Calculated properties

compound	system	functional	remark	0 K thermochemical limit for the reaction [eV]
gas-phase ion-pair formation e⁻ + MgCp(vinyl) → Mg(vinyl)⁺ + Cp⁻ + e⁻	-	B2GP-PLYP-D3(BJ)//ωB97X-D3(BJ)	not checked against measurements	8.49
gas-phase ion-pair formation e⁻ + SnH2(NMe2)2 → SnH2(NMe2)⁻ + NMe2⁺ (rearranged) + e⁻	-	r2SCAN-D4//ωB97X-D3(BJ)	not checked against measurements	6.32
gas-phase dissociative ionization e⁻ + Ti(NMe2)3(OSiH3) → Ti(NMe2)2(OSiH3)⁺ + NMe2 + 2 e⁻	-	r2SCAN-D4//ωB97X-D3(BJ)	not checked against measurements	9.22
gas-phase dissociative electron attachment e⁻ + Sb(SiMe3)Cl2 → SbCl2⁻ + SiMe3	-	ωB97M-V//ωB97X-D3(BJ)	not checked against measurements; a ground state's spin is unsure	0.72
gas-phase dissociative ionization e⁻ + La(OH)(OiPr)2 → La(OiPr)2⁺ + OH + 2 e⁻	-	PBE0-D3(BJ)//ωB97X-D3(BJ)	not checked against measurements	9.65
gas-phase ion-pair formation e⁻ + Ta(NMe2)2 → Ta(NMe2)⁻ + NMe2⁺ (rearranged) + e⁻	-	PBE0-D3(BJ)//ωB97X-D3(BJ)	not checked against measurements	9.46
gas-phase dissociative ionization e⁻ + Nb(NMe2) → Nb + NMe2⁺ (rearranged) + 2 e⁻	-	CCSD(T)//ωB97X-D3(BJ)	not checked against measurements	9.30
gas-phase dissociative ionization e⁻ + Mg(EtCp)(OH) → Mg(EtCp) + OH⁺ + 2 e⁻	-	CCSD(T)//ωB97X-D3(BJ)	not checked against measurements	17.65
gas-phase ion-pair formation e⁻ + SbMe2(NEt2) → SbMe(NEt2)⁺ + CH3⁻ + e⁻	-	PBE0-D3(BJ)//ωB97X-D3(BJ)	not checked against measurements	8.67
the gas-phase dissociative electron attachment e⁻ + CuCp(NH3) → Cu(NH3) + Cp⁻	-	CCSD(T)//ωB97X-D3(BJ)	not checked against measurements	1.84
gas-phase dissociative ionization e⁻ + S(NHMe)(NEtMe) → S(NEtMe) + NHMe⁺ (rearranged) + 2 e⁻	-	CCSD(T)//ωB97X-D3(BJ)	not checked against measurements	8.22
the gas-phase dissociative electron attachment e⁻ + WHEt5 → WEt5 + H⁻	-	r2SCAN-D4//ωB97X-D3(BJ)	not checked against measurements	1.47
gas-phase dissociative ionization e⁻ + FeCpH(CO) → FeH(CO) + Cp⁺ + 2 e⁻	-	CCSD(T)//ωB97X-D3(BJ)	not checked against measurements; some of this molecule's thresholds have a large triples correction	11.94
gas-phase dissociative electron attachment e⁻ + MoO2(NH2)(iPr-amd) → MoO(NH2)(iPr-amd) + O⁻	iPr-amd: N,N'-diisopropylacetamidinato	ωB97M-V//ωB97X-D3(BJ)	not checked against measurements; far from the other functionals	3.98
gas-phase dissociative electron attachment e⁻ + V(NMe2)2 → V(NMe2) + NMe2⁻	-	CCSD(T)//ωB97X-D3(BJ)	not checked against measurements	2.99
gas-phase dissociative ionization e⁻ + SbCl2(OSiMe3) → SbCl(OSiMe3)⁺ + Cl + 2 e⁻	-	PBE0-D3(BJ)//ωB97X-D3(BJ)	not checked against measurements	10.94